First-principles data

Q: What does optB88-vdW//rev-vdW-DF2 give for the elementary step Ir(CH2CHCH2)(CO)3* + O* ⟶ Ir(CH2CCH2)(CO)3* + OH* on O-precovered Ir(211) at 7.7 O per nm² (1.82 nm² of surface per periodic cell) (remark: the same calculation in rev-vdW-DF2 missed its lab check on clean surfaces' barriers; the barrier may be too high, as the path starts above the reactants' lowest state; the clean surface was searched harder than the layer; the clean surface's cell may differ in width; the clean surface's value is doubtful)?
A: The energy of the transition state less that on the clean surface, both relative to the gas is 4.17 eV.